Simulation summary

When the (010) facet of monoclinic Cu2O4SiZn in C2/m (thickness t = 4.2 Å) is calculated with r²SCAN+rVV10, the conduction band minimum below the vacuum level is 4.26 eV. We ran TM on the (101) facet of tetragonal MgN2Zr in I4_1/amd (thickness t = 16.0 Å) and found that its conduction band minimum below the vacuum level is 3.11 eV. We ran LDA on the (010) facet of orthorhombic CsO3V in Pbcm (thickness t = 18.2 Å) and found that its conduction band minimum below the vacuum level is 3.23 eV. We ran HISS+SOC on the (110) facet of monoclinic CdFrI3 in C2/m (thickness t = 17.4 Å) and found that its conduction band minimum below the vacuum level is 2.77 eV. We ran HLE16 on the (100) surface of Cu2GeS2Te in Imm2 (7.8 Å film) and found that its conduction band minimum below the vacuum level is 5.70 eV. When the (11-20) facet of rhombohedral AuBa2BrO2 in R-3m (thickness t = 8.6 Å) is calculated with HSE06, the conduction band minimum below the vacuum level is 1.12 eV. When the (100) facet of orthorhombic AlAs2B2P in Imm2 (thickness t = 3.5 Å) is calculated with WC, the conduction band minimum below the vacuum level is 4.10 eV. When the (11-20) facet of hexagonal AlAsCaO in P6_3mc (thickness t = 3.9 Å) is calculated with sX-LDA, the conduction band minimum below the vacuum level is 2.70 eV. When the (010) facet of monoclinic Mg3S2Se in Cc (thickness t = 12.2 Å) is calculated with LAK, the conduction band minimum below the vacuum level is 2.87 eV. When a sheet of CoC4N2H4Cl2 in Cmmm (1 layer) is calculated with r²SCAN+rVV10, the conduction band minimum below the vacuum level is 4.36 eV. We ran PBEsol on the (11-20) facet of rhombohedral F6SrTi in R-3m (thickness t = 14.3 Å) (remark: doubtful: this method may have relaxed the cell to another structure than the given one) and found that its conduction band minimum below the vacuum level is 4.65 eV. We ran HSE06 on the (10-11) facet of trigonal MgN2Zn2 in P-3m1 (thickness t = 7.7 Å) and found that its conduction band minimum below the vacuum level is 2.98 eV. When the (100) facet of tetragonal Na2O4RbSb in I-42m (thickness t = 8.9 Å) is calculated with MS-PBEl, the conduction band minimum below the vacuum level is 3.11 eV. We ran optB88-vdW on the (100) facet of tetragonal HgSnTe4Tl2 in I-42m (thickness t = 4.2 Å) and found that its conduction band minimum below the vacuum level is 4.60 eV. We ran r2SCAN on the (100) facet of orthorhombic AlAsGaN in Pmn2_1 (thickness t = 5.2 Å) and found that its conduction band minimum below the vacuum level is 4.10 eV. When the (010) facet of orthorhombic LaNbO4 in Cmc2_1 (thickness t = 14.6 Å) is calculated with SCAN+rVV10, the conduction band minimum below the vacuum level is 3.02 eV. We ran HSE06 on the (001) facet of orthorhombic GeSi3 in Pmmn (film thickness: 21.9 Å, termination: H) and found that its conduction band minimum below the vacuum level is 3.69 eV. We ran PBEsol on a 2D sheet of Pt3S2Se2Te2 and found that its conduction band minimum below the vacuum level is 4.36 eV. When the (11-20) facet of rhombohedral Cd3MgSTe3 in R3m (thickness t = 11.2 Å) is calculated with LDA, the conduction band minimum below the vacuum level is 4.12 eV. We ran PBEsol on a slab cut parallel to the (100) plane of ScTe4 (thickness t ≈ 13 Å) and found that its conduction band minimum below the vacuum level is 4.86 eV. When the (100) surface of Sn4GeTe5 in I4 (14.7 Å film) is calculated with HSE06, the conduction band minimum below the vacuum level is 3.64 eV. We ran r²SCAN+SOC on the (10-11) surface of CaZn2Bi2 in P-3m1 (10.4 Å film) and found that its conduction band minimum below the vacuum level is 3.56 eV. When the (001) facet of scheelite GdNbO4 (thickness t = 8.3 Å) is calculated with PBEsol, the conduction band minimum below the vacuum level is 4.09 eV. When the (100) facet of monoclinic ClCsF2 in C2/m (thickness t = 12.5 Å) is calculated with HISS+SOC, the conduction band minimum below the vacuum level is 2.27 eV.